Sr2CuO2Br2 (I4/mmm), (100) surface, 6.0 Å film by DFT (PBE) -> work function 4.41 eV
ordered NaTa₀.₇₅Nb₀.₂₅O₃ (#229) by DFT-LDA -> volume 12.0 Å³ per atom
WRuO4 (Cmmm), (100) surface, 6.8 Å film by RPBE (remark: doubtful: it includes the strain energy of another functional's geometry) -> surface energy 0.79 J/m²
YKF₂I₂ (#160) by PET-MAD-S 1.6+D3(BJ) (machine-learned potential) -> formation energy -2.74 eV per atom
Pt₃Ti, slab model of the (111) surface, ca. 9 Å thick, outermost platinum exchanged for nickel by rVV10 -> work function 4.89 eV
SnHfCdCuO₆ (#146) by revPBE (remark: doubtful: it includes the strain energy of another functional's geometry) -> formation energy -1.58 eV per atom
GeSi₅ (#156), neutral vacant germanium site, Ge-rich environment, 24 atoms per supercell by SCAN (remark: doubtful: it includes the strain energy of another functional's geometry) -> formation energy 3.82 eV
Mn₄MgO₆ (#2), substitutional ruthenium impurity at the manganese site (site 1 of 2), site fraction 1/12 by r2SCAN+rVV10 (remark: doubtful: it includes the strain energy of another functional's geometry) -> substitution energy 3.80 eV
ordered W₀.₇₅Mo₀.₂₅Se₁.₅Te₀.₅ (#25) by hybrid DFT (HSE06) -> computed widest gap near the Fermi level 1.252 eV, computed gap between filled and empty levels 1.252 eV
SnAg₂Te₃ (#44) by DFT (PBEsol) -> volume 32.2 Å³ per atom
ZrSn3Se8 (P-3m1), sheet, 2 layers by HSEsol -> ionization potential 6.66 eV
MnP-type CrP (#62) by DFT (PBEsol) -> formation energy -0.66 eV per atom [experiment: formation enthalpy = -106.7 kJ/mol (298 K, relative to red phosphorus)]
ZnSnSb2 (I-42d), (110) surface, 8.9 Å film by r2SCAN+rVV10 -> electron affinity 4.54 eV
ordered Ga₀.₅Al₀.₅N (#31), substitutional arsenic impurity at the nitrogen site (next to 1 Al and 3 Ga), site fraction 1/16 by HSE06@PBE -> computed widest gap near the Fermi level 3.197 eV, computed gap between filled and empty levels 3.197 eV
CePrH6 (P4/mmm) by DFT (PBE) -> volume 9.9 Å³ per atom
Ru (Fm-3m), (110) surface, 8.0 Å film by DFT (PBE) -> density of states within about 0.2 eV of the Fermi level 1.197 states/eV per atom